DFT results

Crystal & Space group & System & Method & Result \\
\hline
titanium molybdenum nitride (Ti₃MoN₂) & No. 44 & (100) facet, film thickness 8.2 Å & LDA & average nearest-neighbor distance 1.998 Å; film thickness (nucleus to nucleus) 6.503 Å; closest atom–atom distance 1.963 Å \\
Sn7ZnO8 & Cm & sheet, 1 layer & PBE+D3(BJ) & average nearest-neighbor distance 2.152 Å; height difference Δz between the highest and lowest atoms 2.394 Å; a-axis length 7.221 Å; cell length b 16.25 Å \\
hcp scandium(101̄0) surface & - & film thickness 17.2 Å & PBE & average nearest-neighbor distance 3.176 Å; film thickness (nucleus to nucleus) 15.16 Å; closest atom–atom distance 3.112 Å \\
zinc germanium nitride(112̄0) surface & No. 160 & film thickness 4.8 Å & PBEsol & average nearest-neighbor distance 1.837 Å; film thickness (nucleus to nucleus) 3.599 Å; closest atom–atom distance 1.765 Å \\